Computed values

moganite (silica), (001) slab, 10.3 Å film | PBEsol | electron affinity 4.80 eV [experiment: SiO2 (phase not stated): electron affinity 0.9 eV]